BiCu3O6 (space group No. 65) | DFT (r2SCAN) | density ρ: 7.36 g cm⁻³ | decomposition energy (negative if stable): 95 meV per atom | cohesive energy per atom: 3.82 eV/atom | N(EF): 0.24 per eV per atom
Sr10Ni5O19 (space group No. 12) | DFT (r2SCAN) (remark: the magnetic order is undecided) | highest magnetic moment on any atom: 0.74 μB | net magnetization: 0.08 T | unsigned degree of spin polarisation at EF: 56 % | magnetic energy difference ΔE = E_other − EFM (lowest-energy other order): 0.0 meV per magnetic atom
YCrNbO6 (space group No. 33) | r2SCAN+U | formation energy per atom: -3.01 eV/atom
Ca5V3O13 (space group No. 176) | DFT (r2SCAN) | formation energy per atom: -3.02 eV/atom
NbAl2C3 (space group P21/c) | r2SCAN+rVV10 | magnetic moment: 0.00 Bohr magnetons per atom
FeNb2O7 (space group No. 2) | r2SCAN+U+rVV10 | highest magnetic moment on any atom: 3.98 μB | magnetic energy difference ΔE = E_other − EFM (lowest-energy other order): -24 meV per magnetic atom
CsNiO2 (space group No. 122) | r2SCAN+U | K0: 69 GPa
LiVCo2 (space group No. 225) | DFT (PBEsol) | magnetic moment: 0.00 Bohr magnetons per atom